Crystal & Space group & Method & Result \\
\hline
AlBi₂In₂P & I4̄m2, tetragonal & r²SCAN & ρ_calc 6.145 g/cm³; average nearest-neighbor distance 2.683 angstrom; average distance from Al to its 4 nearest neighbors 2.737 angstrom \\
Al₇As₆GaSb₂ & Pmm2, orthorhombic & HSE & ρ_calc 4.042 g/cm³; average nearest-neighbor distance 2.486 angstrom; a 4.101 angstrom; unit cell dimension b 8.211 angstrom; c-axis length 11.61 angstrom; average distance from As to its 4 nearest neighbors 2.486 angstrom \\
Hf2ZrTiSe8 & C2/m & HSE06+D3 & ρ_calc 6.096 g/cm³; average nearest-neighbor distance 2.607 angstrom; a 12.82 angstrom; unit cell dimension b 7.405 angstrom; c-axis length 7.763 angstrom; conventional unit cell angle β 123.5 degrees \\
As₃Li₄PSr₄ & Pm, monoclinic & GGA-PBEsol & ρ_calc 3.954 g/cm³; average nearest-neighbor distance 2.797 angstrom; a 7.509 angstrom; unit cell dimension b 4.456 angstrom; c-axis length 7.958 angstrom; conventional unit cell angle β 90.14 degrees \\
CoPdPt₇ & Fmm2, orthorhombic & GGA-PBEsol & ρ_calc 19.42 g/cm³; average nearest-neighbor distance 2.693 angstrom; a 3.862 angstrom; unit cell dimension b 11.65 angstrom; c-axis length 11.64 angstrom; average distance from Pt to its 12 nearest neighbors 2.746 angstrom \\
Hf₂O₅Zn & Cmcm, orthorhombic & r²SCAN & ρ_calc 7.870 g/cm³; average nearest-neighbor distance 2.004 angstrom; a 3.936 angstrom; unit cell dimension b 10.27 angstrom; c-axis length 10.49 angstrom; average distance from Zn to its 6 nearest neighbors 2.189 angstrom \\
Cd2Cu3Ga & P63/mmc & r²SCAN & ρ_calc 9.055 g/cm³; average nearest-neighbor distance 2.600 angstrom; a 5.119 angstrom; c-axis length 7.840 angstrom; average distance from Cd to its 16 nearest neighbors 2.970 angstrom \\
Ag₅STe₂ & C2/c, monoclinic & r²SCAN & ρ_calc 6.752 g/cm³; average nearest-neighbor distance 2.598 angstrom; a 4.585 angstrom; unit cell dimension b 13.74 angstrom; c-axis length 12.91 angstrom; conventional unit cell angle β 90.67 degrees \\